r²SCAN run on Mn3CP (Cmcm) finished: ρλ product along the least favorable axis = 34.3 ×10⁻¹⁶ Ω m²
r²SCAN+rVV10 run on SrLaAsTe (R3m) finished: nearest-neighbour La–As distance = 3.02 Å, nearest-neighbour Sr–As distance = 3.19 Å, nearest-neighbour La–Te distance = 3.31 Å
HSE run on CuBe2GaTe4 (I-42m) finished: calculated E_gap = 1.61 eV
r²SCAN run on YMg11Rh (C2/m) finished: L* (CIELAB colour) = 85, a* = 1, CIE 1976 b* coordinate = -3, C*_ab = 3